DFT results

Calculations on VTi2Si3C6 [P3m1] (at 2 GPa) with TASK yield a density of states within about 0.4 eV of the Fermi level of 0.261 states/eV per atom.